LiZn(SO4)F in Pnma, (001) surface, ending in 2 O over Zn | r²SCAN | surface energy: 0.38 J/m2
Ba2MnO3 in C2/c, monoclinic, (010) surface plane, terminated by a half layer of Mn4O2, with 2 O beneath | r2SCAN+U | surface energy: 0.78 J/m2
LaY3O6 in Ia-3, cubic, (111) surface plane, terminated by 3 O, with 6 O beneath | r²SCAN | surface energy: 0.93 J/m2
KCu4As2 in R-3m, rhombohedral, (01-12) surface plane, terminated by a half layer of K, with Cu beneath | r²SCAN | surface energy: 0.77 J/m2
CsCuBr3 in C2221, orthorhombic, (011) surface plane, terminated by a half layer of Br, with CuBr beneath | r2SCAN+rVV10 | surface energy: 0.26 J/m2
ZrNb3O6 in R-3, rhombohedral, (21-34) surface plane, ZrNb3O6-terminated, with ZrNb3O6 beneath | r²SCAN | surface energy: 1.48 J/m2
CaPtSi3 in I4mm, tetragonal, (100) surface plane, CaPtSi3-terminated, with CaPtSi3 beneath | r²SCAN | surface energy: 0.99 J/m2
Ti4NiPd in P4/mmm, tetragonal, (100) surface plane, terminated by a half layer of Ti2Pd, with Ti2Ni beneath | r²SCAN | surface energy: 2.34 J/m2
C6H12Ga4O18P6 in P-1, triclinic, (10-1) surface plane, terminated by a half layer of O, with a half layer of H, a half layer of H, a half layer of O and CO beneath | r2SCAN+rVV10 | surface energy: 0.79 J/m2
ZrTiAs in I4/mmm, tetragonal, (001) surface plane, Zr-terminated, with As beneath | r²SCAN | surface energy: 1.89 J/m2
C10H8O6Zn in C2/c, monoclinic, (010) surface plane, terminated by 2 H, with 2 O beneath | r2SCAN+rVV10 | surface energy: 0.35 J/m2
CrAl2 in Pnma, orthorhombic, (013) surface plane, CrAl2-terminated, with CrAl2 beneath | r²SCAN | surface energy: 1.25 J/m2